Simulation summary

| Compound | Symmetry | Case | Method | Remark | Result | experimental value |
|---|---|---|---|---|---|---|
| KSn2 | P63/mmc | r2SCAN structure | LAK | - | ballistic conductance per area (across the (0001) plane) 0.379 ×10¹⁵ S/m²; ballistic conductance per area (across the (10-10) plane) 0.428 ×10¹⁵ S/m²; ballistic conductance per area (across the (11-20) plane) 0.448 ×10¹⁵ S/m²; ballistic conductance per area (across the (10-11) plane) 0.451 ×10¹⁵ S/m² | - |
| vanadium on W's site in free-standing monolayer WSSe (Janus 2H) | - | - | rev-vdW-DF2 | such values missed their lab check | transition level above valence band (0/-1) 0.50 eV; transition level below conduction band (0/-1) 1.24 eV; transition level relative to the vacuum level (0/-1) -5.14 eV | - |
| (0001) face of ruthenium with 25% of its hcp hollows filled by oxygen in a 2×2 superstructure | - | Si atom (in SiH; bonded to H, and to O and 3 Ru of the surface; one of 2 alike) of reacted Si2H6 (split into 2 × SiH2 (on O and Ru) and 2 × H (on Ru)), θ = 0.99 nm⁻² | PBEsol ΔSCF on r²SCAN+rVV10 geometries | not checked against measurements; other products may be lower | core-level Si 2p3/2 binding-energy shift (relative to Si bonded to 3 H and Si in gaseous Si2H6, after adding the adsorbate-free surface's work function) -0.63 eV | - |
| β-brass (CuZn) | Pm-3m | - | optB88-vdW//rev-vdW-DF2 | not checked against measurements; has imaginary modes | formation energy -0.1 eV/atom | formation enthalpy = -24.1 kJ/mol, or -0.125 eV/atom (ordered) |
| amorphous InGaZnO4 of low density (5.24 g/cm³) | - | O atom (of a hydroxyl; neighbours Ga at 1.88 Å (which has 4 O), In at 2.17 Å (5 O); H at 0.977 Å; 0.98 Å from the defect) at interstitial H (charge +1; as a hydroxyl; nearest metals Ga at 2.3 Å, Zn at 2.5 Å, In at 2.6 Å, Ga at 2.8 Å and Zn at 3.4 Å), 1 eV broadening, energy scale calibrated to ZnO's measured peak | LAK with a full core hole on r²SCAN geometries | such values missed their lab check; a learned potential made the glass; includes a lasting rearrangement of the glass | onset of the O K-edge absorption (where the cross-section reaches 0.25 Mb) 533.69 eV; centroid of the O K-edge absorption (over 528 to 548 eV) 539.28 eV; peak energy of the O K-edge absorption (1st of 2 peaks) 536.2 eV; peak energy of the O K-edge absorption (2nd of 2 peaks) 538.8 eV | - |
| NiSi2 | Fm-3m | free-standing 1.24 nm thick (111) film, 12 atomic layers, both faces Si-terminated and cut 0.78 Å above the next Ni layer | PBEsol on rescaled r²SCAN geometries | this method missed its lab check on elements' work functions | work function 4.58 eV | - |
| Cu2Cd Laves phase | P63/mmc | r2SCAN structure | r²SCAN + Boltzmann transport with a constant mean free path | this method missed its lab check; the bands' parts of the mean Hall coefficient nearly cancel, so unequal scattering could change even its sign | apparent carrier density from the size of the mean Hall coefficient at 295 K 9.62 ×10²² cm⁻³; Hall mobility at 295 K per nm of mean free path 0.683 cm²/(V s) | - |
| gas-phase reaction Al(C2H5)I2 → AlHI2 + C2H4 | - | - | transition-state theory on ωB97M-V//PBE0-D3(BJ) with Lindemann falloff | this method missed its lab check on main-group rates | log10 of the rate constant in s⁻¹ (300 °C, in 100 Pa of N2) -1.1 | - |
| rutile SnO2 | P42/mnm | Ru on Sn's site | r²SCAN with HSE06 band edges | such peaks were too low in GaN | emission peak if radiative (hole capture at charge 0) 1.12 eV | - |
| densified glassy SiO$_2$ | - | one Kr atom | transition-state theory on rev-vdW-DF2 on r²SCAN+rVV10 geometries | not checked against measurements; the glass is a bond-switching model; uncertain by an order of magnitude or more; a real film may be far more permeable | log10 of the permeability in mol/(m s Pa) (dilute gas, 25 °C, median over 5 cells) -66.0; log10 of the permeability in mol/(m s Pa) (dilute gas, 200 °C, median over 5 cells) -47.0; log10 of the permeability in mol/(m s Pa) (dilute gas, 400 °C, median over 5 cells) -37.4; log10 of the permeability in mol/(m s Pa) (dilute gas, 900 °C, median over 5 cells) -27.6 | - |
| Nb(110) with a terrace Cl density of 0.8 per nm² | - | etch step *NbOCl2 + *Cl → NbOCl3(g) (the Nb is an adatom, and takes Cl from the terrace), surface unit cell of 1.23 nm² | r²SCAN+rVV10 | - | zero-point correction to the activation barrier -0.01 eV; zero-point correction to the reaction energy (to the separated products) -0.02 eV | - |
| [AsO$_2$(H$_3$SiO$_4$)(OH)]− in water | - | tetrahedral, singlet, ligand bound by 1 O, protonated at O ×3; ligand, in any protonation state: silicate | ωB97M-V/SMD//B3LYP-D4 with no outer waters | - | Wiberg bond order from As to the ligand's O 0.65; lowest Wiberg bond order from As to oxo 1.06; highest Wiberg bond order from As to oxo 1.15; Wiberg bond order from As to hydroxide 0.71 | - |